{"formula": "RuRh4Al5", "sg": "P4/mmm", "case": "Ag substituting for Ru, 1 in 4", "xc": "HSE06", "density of states within about 0.4 eV of the Fermi energy [states/eV per atom]": 0.161}
{"formula": "ordered CaSn0.75Ge0.25N2", "sg": "R-3m", "case": "Ca_{i}⁰ center, 32-atom cell", "xc": "HSE06", "computed largest gap near EF [eV]": 1.400, "computed energy gap between occupied and unoccupied states [eV]": 1.400}
{"formula": "PtPd2Ge2 (010) surface", "sg": "Cmc21", "case": "13.6 Å film", "xc": "rev-vdW-DF2", "computed bandgap energy [eV]": 0.00}
{"formula": "Sn2Rh", "sg": "Fm-3m", "case": "Al_{Sn} center, 1 in 16", "xc": "r2SCAN", "lattice constant a [Å]": 6.319, "average of the 4 shortest interatomic distances from the doping site [Å]": 2.682, "ΔV_atom/V_atom [%]": -1.297}
{"formula": "ScSrAs (100) surface", "sg": "P4/nmm", "case": "14.9 Å film", "xc": "MS-B86bl", "density of states within about 0.2 eV of the Fermi energy [states/eV per atom]": 0.800}
{"formula": "FeLiN (100) surface", "sg": "Pmn21", "case": "7.1 Å film", "xc": "LDA", "computed bandgap energy [eV]": 0.00}
{"formula": "ordered PtTeSe2.5S1.5", "sg": "P1", "xc": "r2SCAN+D3(BJ)", "shear sound speed (polycrystalline) [km s⁻¹]": 1.592, "θD^el [K]": 183.5}
{"formula": "AlPd5Hf", "sg": "P4/mmm", "xc": "optB88-vdW", "density of states within about 0.4 eV of the Fermi energy [states/eV per atom]": 0.198}